Calculated properties

[r2SCAN] Sc2PdAl in No. 123: ρ = 4.99 g cm⁻³, energy above the lowest-energy combination of other phases = 19 meV/atom, E_coh = 4.63 eV per atom, Fermi-level density of states = 0.40 per eV per atom